Calculated properties

We ran r²SCAN+rVV10 on Cl-site Te in tetragonal K2MgCl2I2 in #139 (substituted fraction x = 1/10) and found that its total spin moment ms of the cell is 1 Bohr magnetons and its largest local magnetic moment (spin contribution) is 0.474 Bohr magnetons.